Simulation summary

r2SCAN+rVV10 run on SbNS (P21/c) finished: single-crystal elastic constant C44 = 8.8 GPa, single-crystal elastic constant C55 = 8.8 GPa, single-crystal elastic constant C66 = 8.6 GPa, single-crystal elastic constant C15 = -3.9 GPa, single-crystal elastic constant C25 = -6.5 GPa, single-crystal elastic constant C35 = -6.2 GPa
r2SCAN+U run on monoclinic MgMnGe2O6 (No. 15) finished: single-crystal elastic constant C46 = 17.2 GPa
r²SCAN run on triclinic Rb4CuSi2O7 (No. 2) finished: single-crystal elastic constant C24 = 14.6 GPa, single-crystal elastic constant C25 = 5.2 GPa, single-crystal elastic constant C26 = 8.0 GPa, single-crystal elastic constant C34 = 12.2 GPa, single-crystal elastic constant C35 = 0.8 GPa, single-crystal elastic constant C36 = 2.2 GPa
r²SCAN run on rhombohedral Zr6SnN (No. 148) finished: single-crystal elastic constant C15 = -9.1 GPa
r²SCAN run on cubic Ta4Co2N (No. 227) finished: single-crystal elastic constant C11 = 411 GPa, single-crystal elastic constant C12 = 186 GPa, single-crystal elastic constant C44 = 126 GPa
r²SCAN run on tetragonal SrRuPdSn2 (No. 129) finished: single-crystal elastic constant C11 = 134 GPa, single-crystal elastic constant C12 = 55.6 GPa, single-crystal elastic constant C13 = 72.7 GPa, single-crystal elastic constant C33 = 113 GPa, single-crystal elastic constant C44 = 26.3 GPa, single-crystal elastic constant C66 = 37.0 GPa
r2SCAN+rVV10 run on triclinic C12H12BiBr3N2 (No. 2) finished: single-crystal elastic constant C45 = 0.3 GPa, single-crystal elastic constant C46 = 1.5 GPa, single-crystal elastic constant C56 = -1.6 GPa
r²SCAN run on Ca2Pt2Sn (C2/c) finished: single-crystal elastic constant C44 = 28.1 GPa, single-crystal elastic constant C55 = 38.1 GPa, single-crystal elastic constant C66 = 44.0 GPa, single-crystal elastic constant C15 = -12.8 GPa, single-crystal elastic constant C25 = 2.7 GPa, single-crystal elastic constant C35 = -11.9 GPa
r²SCAN run on C14 PrOs2 finished: single-crystal elastic constant C11 = 261 GPa, single-crystal elastic constant C12 = 217 GPa, single-crystal elastic constant C13 = 153 GPa, single-crystal elastic constant C33 = 271 GPa, single-crystal elastic constant C44 = 38.2 GPa
r²SCAN run on orthorhombic MgZr2O5 (No. 63) finished: single-crystal elastic constant C44 = 57.5 GPa, single-crystal elastic constant C55 = 78.2 GPa, single-crystal elastic constant C66 = 33.7 GPa
r²SCAN run on tetragonal Zr12TiIn3 (No. 123) finished: single-crystal elastic constant C11 = 136 GPa, single-crystal elastic constant C12 = 81.5 GPa, single-crystal elastic constant C13 = 77.1 GPa, single-crystal elastic constant C33 = 143 GPa, single-crystal elastic constant C44 = 68.2 GPa, single-crystal elastic constant C66 = 71.5 GPa
r²SCAN run on monoclinic Y4GaAsS2 (No. 10) finished: single-crystal elastic constant C46 = 19.8 GPa
r²SCAN run on monoclinic Y2O3 (No. 12) finished: single-crystal elastic constant C44 = 39.9 GPa, single-crystal elastic constant C55 = 76.9 GPa, single-crystal elastic constant C66 = 99.6 GPa, single-crystal elastic constant C15 = 17.2 GPa, single-crystal elastic constant C25 = 18.6 GPa, single-crystal elastic constant C35 = -5.9 GPa
r2SCAN+rVV10 run on Sr5Au2Bi5 (C2/m) finished: single-crystal elastic constant C46 = -3.1 GPa
r2SCAN+U run on rhombohedral MnIn2SnO6 (No. 146) finished: single-crystal elastic constant C15 = 0.6 GPa
r²SCAN run on monoclinic Ca2RuSbO6 (No. 14) finished: single-crystal elastic constant C11 = 244 GPa, single-crystal elastic constant C12 = 149 GPa, single-crystal elastic constant C13 = 106 GPa, single-crystal elastic constant C22 = 292 GPa, single-crystal elastic constant C23 = 116 GPa, single-crystal elastic constant C33 = 294 GPa
r²SCAN run on CuMg5O6 (C2/m) finished: single-crystal elastic constant C46 = -22.4 GPa
r²SCAN run on hexagonal Cs3B6H12Se4Br (No. 186) finished: single-crystal elastic constant C11 = 22.1 GPa, single-crystal elastic constant C12 = 6.2 GPa, single-crystal elastic constant C13 = 7.5 GPa, single-crystal elastic constant C33 = 26.7 GPa, single-crystal elastic constant C44 = 7.8 GPa
r2SCAN+rVV10 run on triclinic PdSb2F12 (No. 2) finished: single-crystal elastic constant C11 = 27.3 GPa, single-crystal elastic constant C12 = 10.8 GPa, single-crystal elastic constant C13 = 15.1 GPa, single-crystal elastic constant C22 = 63.4 GPa, single-crystal elastic constant C23 = 16.7 GPa, single-crystal elastic constant C33 = 41.9 GPa
r2SCAN+U run on triclinic MnCrO3 (No. 2) finished: single-crystal elastic constant C44 = 99.3 GPa, single-crystal elastic constant C55 = 121 GPa, single-crystal elastic constant C66 = 94.5 GPa, single-crystal elastic constant C14 = 12.6 GPa, single-crystal elastic constant C15 = -0.7 GPa, single-crystal elastic constant C16 = 21.0 GPa
r²SCAN run on tetragonal V2RhPd (No. 123) finished: single-crystal elastic constant C11 = 375 GPa, single-crystal elastic constant C12 = 56.1 GPa, single-crystal elastic constant C13 = 138 GPa, single-crystal elastic constant C33 = 347 GPa, single-crystal elastic constant C44 = 119 GPa, single-crystal elastic constant C66 = 42.6 GPa
r²SCAN run on Y3Mg3PtCuAl (P-6) finished: single-crystal elastic constant C11 = 94.6 GPa, single-crystal elastic constant C12 = 42.1 GPa, single-crystal elastic constant C13 = 60.5 GPa, single-crystal elastic constant C33 = 92.0 GPa, single-crystal elastic constant C44 = 50.4 GPa
r²SCAN run on Sr5(BO3)3Cl (C2221) finished: single-crystal elastic constant C11 = 171 GPa, single-crystal elastic constant C12 = 47.6 GPa, single-crystal elastic constant C13 = 59.1 GPa, single-crystal elastic constant C22 = 110 GPa, single-crystal elastic constant C23 = 55.0 GPa, single-crystal elastic constant C33 = 126 GPa
r²SCAN run on orthorhombic LaY3Au2 (No. 26) finished: single-crystal elastic constant C11 = 97.0 GPa, single-crystal elastic constant C12 = 48.3 GPa, single-crystal elastic constant C13 = 40.0 GPa, single-crystal elastic constant C22 = 97.2 GPa, single-crystal elastic constant C23 = 53.5 GPa, single-crystal elastic constant C33 = 75.7 GPa
r²SCAN run on Ni6GaGe (P4/mmm) finished: single-crystal elastic constant C11 = 306 GPa, single-crystal elastic constant C12 = 161 GPa, single-crystal elastic constant C13 = 160 GPa, single-crystal elastic constant C33 = 306 GPa, single-crystal elastic constant C44 = 125 GPa, single-crystal elastic constant C66 = 126 GPa
r²SCAN run on orthorhombic CsBeF3 (No. 62) finished: single-crystal elastic constant C11 = 46.8 GPa, single-crystal elastic constant C12 = 26.7 GPa, single-crystal elastic constant C13 = 8.3 GPa, single-crystal elastic constant C22 = 42.3 GPa, single-crystal elastic constant C23 = 8.7 GPa, single-crystal elastic constant C33 = 23.5 GPa
r²SCAN run on monoclinic YCuC (No. 12) finished: single-crystal elastic constant C44 = 59.6 GPa, single-crystal elastic constant C55 = 68.2 GPa, single-crystal elastic constant C66 = 32.6 GPa, single-crystal elastic constant C15 = -13.1 GPa, single-crystal elastic constant C25 = 16.1 GPa, single-crystal elastic constant C35 = 5.8 GPa
r²SCAN run on monoclinic Ta8Nb2Au (No. 12) finished: single-crystal elastic constant C11 = 270 GPa, single-crystal elastic constant C12 = 166 GPa, single-crystal elastic constant C13 = 162 GPa, single-crystal elastic constant C22 = 276 GPa, single-crystal elastic constant C23 = 161 GPa, single-crystal elastic constant C33 = 268 GPa
r²SCAN run on Sc3Mg2Pd2 (C2/m) finished: single-crystal elastic constant C46 = -3.3 GPa
r2SCAN+rVV10 run on BaTe2 (I4/mcm) finished: single-crystal elastic constant C11 = 51.9 GPa, single-crystal elastic constant C12 = 32.5 GPa, single-crystal elastic constant C13 = 20.8 GPa, single-crystal elastic constant C33 = 49.9 GPa, single-crystal elastic constant C44 = 19.4 GPa, single-crystal elastic constant C66 = 31.1 GPa
r²SCAN run on ScMgRh2 (P4/mmm) finished: single-crystal elastic constant C11 = 224 GPa, single-crystal elastic constant C12 = 97.4 GPa, single-crystal elastic constant C13 = 98.1 GPa, single-crystal elastic constant C33 = 225 GPa, single-crystal elastic constant C44 = 65.8 GPa, single-crystal elastic constant C66 = 72.1 GPa
r2SCAN+rVV10 run on C6H6CoNO3P (P-1) finished: single-crystal elastic constant C44 = 7.0 GPa, single-crystal elastic constant C55 = 7.9 GPa, single-crystal elastic constant C66 = 12.2 GPa, single-crystal elastic constant C14 = 3.5 GPa, single-crystal elastic constant C15 = 2.8 GPa, single-crystal elastic constant C16 = -1.4 GPa